gaseous NiCpF, name: (cyclopentadienyl)fluoronickel by ωB97M-V//ωB97X-D3(BJ) => Ni 3d character of the added electron's orbital in the geometry-optimised anion 74 %, C 2p character of the added electron's orbital in the geometry-optimised anion 12 %, Ni 4s character of the added electron's orbital in the geometry-optimised anion 11 %, root-mean-square radius of the excess electron's orbital at the optimized anion geometry 1.3 angstrom
amorphous In-Ga-Zn oxide (In:Ga:Zn = 2:1:1), O atom (bonded to 3 In and 1 Zn at 2.10 to 2.15 Å), defect-free, quenched sample 7 by r2SCAN (remark: such values missed their lab check; a learned potential made the glass; the sign means little, as η is near 1) => C_Q (e²qQ/h) of ¹⁷O 2.61 MHz, electric field gradient asymmetry parameter 0.97
Σ21 (4-21)[11-2] symmetric tilt grain boundary in fcc Al by PBEsol + Landauer transport (remark: the same calculation in r2SCAN missed its lab check) => area-normalized resistance 0.284 fΩ m², mean probability of electron backscattering at the interface 29.8 %, Landauer conductance divided by cross-sectional area 1.051 ×10¹⁵ S/m²
one added water molecule (whole or as two hydroxyls) in amorphous In-Ga oxide (In:Ga = 1:2), at a site beside a void where it rests at charge 0 as two hydroxyls, with O bonded to In at 2.12 Å, In at 2.17 Å, and O bonded to Ga at 1.93 Å, In at 2.19 Å, Fermi level at the conduction band minimum, against water vapour by HSE06 (relaxed in HSE06) (remark: a learned potential made the glass; not checked against measurements, and a related check on crystals missed; without dispersion; one site in one model) => formation energy in charge state 0 -0.69 eV
the gas-phase ion-pair formation e⁻ + HMe-amd → CH3NCCH3⁺ + NHMe⁻ + e⁻, parent molecule: N,N'-dimethylacetamidine by B2GP-PLYP-D3(BJ)//ωB97X-D3(BJ) (remark: not checked against measurements) => thermochemical threshold Eth(0 K) 8.96 eV
Si(100)-2×1 saturated with coadsorbed NH2 and H (one pair per dimer, all NH2 on one side of the row), reaction N-H* + BCl3 → N-BCl2* + HCl (first ligand exchange), 1.18 nm² cell by transition-state theory on HSE06-D3(BJ)//r²SCAN+rVV10 (remark: r2SCAN+rVV10 missed its lab check on barriers; the products lie above the transition state) => log10(k/s⁻¹) from the adsorbed state at 100 °C 8.7, log10(k/s⁻¹) from the adsorbed state at 200 °C 9.5, log10(k/s⁻¹) from the adsorbed state at 300 °C 10.0, log10(k/s⁻¹) from the adsorbed state at 400 °C 10.4
process SnCl4(OH2)(g) + e⁻ → SnCl3(OH2)(g) + Cl⁺(g) + 2e⁻ by PBE0-D3(BJ)//ωB97X-D3(BJ) (remark: not checked against measurements) => thermochemical threshold Eth(0 K) 16.34 eV
I in place of one Al atom 2.2 Å below the Al/Rh-terminated RhAl(110) surface by rev-vdW-DF2 => I z-coordinate relative to the top atoms of the clean slab (positive towards vacuum) -1.95 angstrom, distance of I from the ideal lattice position 0.24 angstrom, nearest-neighbor I–Rh distance 2.50 angstrom, q_Bader(I) 0.24 e, maximum host-atom displacement 0.34 angstrom
C7H5NO4(aq), singlet, protonated at carboxyl O ×2; ligand, in any protonation state: dipicolinate by ωB97M-V/SMD//B3LYP-D4 with 12 explicit outer waters => mean sum of IAO partial charges on the outer water molecules 0.08 e
InGaZnO4 (amorphous, quench rate = 3 K/ps), O atom (bonded to 2 In and 1 Zn; 3.69 Å from the defect) at interstitial H (charge +1; as a hydroxyl; nearest metals Ga at 2.3 Å, Ga at 2.4 Å, In at 2.6 Å, Ga at 3.0 Å and Ga at 3.0 Å) by r2SCAN (remark: such values missed their lab check; a learned potential made the glass) => C_Q (e²qQ/h) of ¹⁷O 5.98 MHz, electric field gradient asymmetry parameter 0.21
wurtzite AlN (P63mc), interstitial Co, with the pure elements as reservoirs by HSE06 (remark: a lower state may be missing; a hybrid suits this metal reservoir poorly; not checked against measurements) => energy of defect formation with the Fermi level at the gap centre 4.23 eV, favored charge state for the Fermi level at the gap center 1 e, formation energy at the VBM for charge state +3 -0.01 eV, formation energy at the VBM for charge state +2 0.03 eV, formation energy at the VBM for charge state +1 1.43 eV, formation energy at the VBM for charge state 0 5.80 eV
isolated neutral Cu–Ge diatomic system, lowest electronic state found, head-on collision, by centre-of-mass energy by scalar-relativistic CCSD(T) (remark: not checked against measurements) => minimum approach distance at an energy of 1000 eV 0.562 angstrom